Q: What does ωB97X-D3(BJ) give for gaseous ReBr4 (name: rhenium tetrabromide)?
A: The rhenium–bromine distance (centre to ligand) is 2.365 angstrom, the smallest ∠(Br–Re–Br) is 94 degrees and the θ_max(Br–Re–Br) is 118 degrees.